Simulation summary

Cr4Al, (110) film, about 9 Å thick ({310} on the underlying cubic axes), with V for the outermost Cr
functional: HISS
theoretical band-gap energy: 0.0 eV

RbTlI2 in R3m, (11-20) surface, 14.7 Å film
functional: DFT-HSE06
theoretical band-gap energy: 3.7 eV